Computed values

Within r2SCAN, an O atom (bonded to 4 Zn; 2.54 Å from the defect) at interstitial H (charge -1; as H on metal; nearest metals In at 1.8 Å, Zn at 2.3 Å, In at 2.8 Å, Zn at 3.0 Å and Zn at 3.1 Å) in amorphous oxide with a metal composition of In:Ga:Zn = 4:2:3 (remark: not checked against measurements; a learned potential made the glass; usually not the lowest form at this charge; without the cell's charged background, about 0.2 eV higher per unit of positive charge; with the core hole its sign may differ) is found to have an O 1s binding energy shift in the initial-state approximation, relative to the O mean in the pristine film of -0.35 eV and a change in the atom's initial-state O 1s binding energy on introducing the defect of 0.03 eV.